Calculated properties

tetragonal MgCu2SnTe4 (P-42m) was studied in v2-sregTM, where its average DOS within approximately ±0.4 eV of the Fermi level equals 0.220 states/eV per atom. Within GFN1-xTB (tight binding), rhombohedral TiSe2 (R-3m) is found to have an average DOS within approximately ±0.4 eV of the Fermi level of 1.819 states/eV per atom. tetragonal PbSeS (P4/mbm) (1 + 1 superlattice) was studied in rev-vdW-DF2, where its average DOS within approximately ±0.4 eV of the Fermi level equals 0.078 states/eV per atom. Within optB86b-vdW, V5Cr (Cmmm) is found to have an average DOS within approximately ±0.4 eV of the Fermi level of 1.399 states/eV per atom.